Calculated properties

- (11-20)-oriented rhombohedral CsGeBr3 surface (R3m, rhombohedral), film 8.0 angstroms in thickness: DFT (PBE) E_vac − E_VBM 5.8 eV
- (010)-oriented Pb2 Se2 Sn1 Te1 surface (Imm2, orthorhombic), film 12.4 angstroms in thickness: HSE06@PBE E_vac − E_VBM 4.4 eV